a-Si2N2O surface with 1.7 NH2 nm⁻², 3.4 OH nm⁻² and 3.4 NH nm⁻², Si3H8 adsorbed, 1.18 nm² cell by r²SCAN+rVV10 (remark: one patch of a glass that a learned potential made; the slab has a lower form) -> shortest distance from the molecule's Si to the surface's O 3.11 Å
a-Al2O3 with an OH site density of 7.2 sites/nm², SiH2Cl2 adsorbed, 1.11 nm² cell by r²SCAN+rVV10 (remark: includes a surface proton's move; one patch of a glass that a learned potential made; the slab has a lower form) -> shortest distance from the molecule's Si to the surface's O 1.87 Å, shortest distance from the molecule's Cl to the surface's H 2.15 Å, elongation of the molecule's most stretched Si-Cl bond on adsorption 13 %, net Bader charge of the adsorbed molecule 0.02 e
Mo native oxide, modeled as a-MoO3 with 4.1 OH/nm², (dimethylamino)trimethylsilane adsorbed, 1.46 nm² cell by r²SCAN+rVV10 (remark: a lower, reacted state exists; an electron probably moves on adsorption; one patch of a glass that a learned potential made; the adsorbed molecule is an ion) -> shortest distance from the molecule's Si to the surface's O 3.32 Å, net Bader charge of the adsorbed molecule 0.49 e